Computed values

germanium (Ge) in Fd-3m, No. 227, silver replacing germanium at the Shockley partial of 90° character, Burgers vector 1/6⟨112⟩, line along ⟨110⟩, glide plane (111), core structure: glide set, with the double-period reconstruction, one defect per 16.1 Å of line | DFT-r2SCAN | distance from Ag to its nearest atom (at the core, charge -1): 2.47 Å | Löwdin charge of Ag (at the core, charge -1): 0.74 e | distance of its best site from the core's centre (charge -1): 1.0 Å | excess Voronoi volume of its best site in the clean core (charge -1): 2.6 %
Ag interstitial in a-HfO2, charge -1, mean over cells' lowest sites | DFT-r2SCAN (remark: this method missed its lab check; a learned potential made the glass; an electronic state is unsure) | distance from Ag to its nearest atom: 2.31 Å